Calculated properties

| crystal | space group | method | slope of ln(magnetic moment) vs. ln(volume) | incompressibility K [GPa] |
|---|---|---|---|---|
| tetragonal Ti₂FePt₂CuAl₂ | P-4m2 | r²SCAN | 1.55 | 178 |